Formula; Symmetry; Case; Functional; Remark; Result
electron-impact dissociative attachment of SnCl2I gas forming SnClI and Cl⁻; -; -; CCSD(T)//ωB97X-D3(BJ); not checked against measurements; minimum energy thermochemically required for the reaction at 0 K -1.59 eV
Br in place of one Si atom in the top plane of the Si-terminated hexagonal MoSi2(10-11) surface; -; relaxed Br position: off-site; r²SCAN+rVV10 on rescaled rev-vdW-DF2 geometries; the same calculation in rev-vdW-DF2 missed its lab check on pure metals; "Br-for-Si substitutional energy with μ(Br) = E(HBr, gas) − ½E(H2, gas) and μ(Si) = E(solid Si) per atom -0.53 eV; impurity segregation energy, E(this site) − E(same site type 4.5 Å deep) -5.10 eV"
Ag; Fm-3m; adsorbed atomic Cl on the (111) surface, unreconstructed, with the A step (close-packed, with a square microfacet), on the vicinal (557) surface with terraces 14.1 Å wide, one Cl per 8.6 Å of step, with Cl in the terrace's middle, in an fcc hollow, bonded to 3 Ag of the terrace; PBEsol; converged only to about 0.04 eV; work-function shift Δφ with respect to the clean surface 0.14 eV
Ru (ruthenium); P6_3/mmc, #194; Mn_{Ru} center; r²SCAN + defect scattering theory; it's magnetic in only some functionals; "Δρ0,avg/c in the dilute limit 3.32 μΩ cm per at.%; Δρ0,a/c in the dilute limit 3.49 μΩ cm per at.%; specific residual resistivity along the c axis (dilute limit) 2.98 μΩ cm per at.%"
wurtzite-structure AlN with 8.33% of its cation sites occupied by B; -; zero stress, one Al44B4N48 SQS supercell, best unconstrained minimum-energy path found for switching 48 f.u.; HSE06 on r²SCAN+rVV10 geometries; not checked against measurements; ferroelectric switching energy barrier 81.9 meV per formula unit
a 5-atom Cu cluster on monolayer MoSe2; -; lowest flat-lying form; r²SCAN+rVV10; -; "shortest Cu-Cu internuclear distance in the cluster 2.34 Å; closest contact with a surface Se atom 2.35 Å; cluster net charge from Bader analysis 0.43 e; total Hirshfeld spin moment of the cluster 0.6 Bohr magnetons; adhesion energy from a single-point free-cluster reference at the supported geometry (positive if bound) 3.04 eV"
otherwise H-covered (11-20) surface of 4H-SiC; -; reaction CH3* + H* → CH4(g) (recombinative desorption) at two bonded surface atoms (Si-CH3 and C-H), slab model with a 1.07 nm² lateral cell; rev-vdW-DF2//r²SCAN+rVV10; not checked against measurements; "E_rxn to fully separated products 2.57 eV; E_rxn, adsorbed final state, no desorption 2.40 eV; desorption energy of the volatile product 0.17 eV"
a free-standing (-111) film of 2 cation layers cut from monoclinic (P21/c) ZrO2; -; with 4 H2O taken up on each face per 44 Å² cell; HSE06 on r²SCAN+rVV10 geometries; "not checked against measurements; some molecules are loosely bound and turn easily; sensitive to the arrangement of H; the k-mesh can miss a band edge"; "average ionization potential of the two surfaces 6.34 eV; average electron affinity (EA) of the top and bottom surfaces 0.74 eV; calculated energy gap (counting any surface states) 5.59 eV"
CH3C(CH2)CH3/γ-TiAl(110) (Al-terminated); -; -; optB88-vdW//rev-vdW-DF2; the same calculation in rev-vdW-DF2 missed its lab check on binding energies; "harmonic-oscillator adsorption free energy at 10 Pa, 200 °C 0.59 eV; harmonic-oscillator adsorption free energy at 10 Pa, 300 °C 0.82 eV; harmonic-oscillator adsorption free energy at 10 Pa, 400 °C 1.04 eV"
the gas-phase ion-pair formation e⁻ + PtCl2 → PtCl⁺ + Cl⁻ + e⁻; -; -; ωB97M-V//ωB97X-D3(BJ); not checked against measurements; minimum energy thermochemically required for the reaction at 0 K 9.32 eV
SiH3OCH3* → CH3O* + SiH3* on Si-terminated TaSi2(10-12); -; -; optB88-vdW//rev-vdW-DF2; the same calculation in rev-vdW-DF2 missed its lab check; "Ea from the adsorbed reactant 0.28 eV; energy of the activated complex relative to the reactant in the gas phase -0.83 eV"
Ni adatom on freestanding h-BN monolayer with a one-ring, six-atom pore, 6 rim atoms each bonded to one H; -; adsorbed state, 72-atom supercell of the sheet; HSE06+rVV10 on r²SCAN+rVV10 geometries; -; "HOMO energy relative to the vacuum level on the atom's side -5.52 eV; energy of the lowest unoccupied state referenced to the atom-side vacuum level -1.69 eV"